{"compound": "MgZnO2", "space_group": "Pmn2_1", "system": "(001) biaxial strain, ε = +2%", "method": "PBEsol", "a-axis length [Å]": 3.334, "b-axis lattice constant [Å]": 5.719, "c [Å]": 5.048, "mass density [g cm⁻³]": 4.198, "average nearest-neighbor distance ⟨dNN⟩ [Å]": 1.985, "shortest bond length from Zn to its first coordination sphere [Å]": 1.987}
{"compound": "SrBaRhO4", "space_group": "I4mm", "method": "PBEsol", "remark": "doubtful", "net spin moment [μB per atom]": 0.12}
{"compound": "Mo2NbGe6", "space_group": "C222", "method": "r2SCAN", "remark": "doubtful: it includes the strain energy of another functional's geometry", "formation energy [eV/atom]": -0.16}
{"compound": "PbBi", "space_group": "P4/mmm", "system": "(110) biaxial strain, ε = -3%", "method": "PBE", "remark": "doubtful: the k-mesh, or the interpolation on it, may be too coarse", "a-axis length [Å]": 3.582, "c [Å]": 5.018, "average nearest-neighbor distance ⟨dNN⟩ [Å]": 3.489, "shortest bond length from Pb to its first coordination sphere [Å]": 3.489, "longest center-to-vertex distance in the Pb coordination polyhedron [Å]": 3.640, "out-of-plane strain ε⊥ for the (110) orientation [%]": 5.528}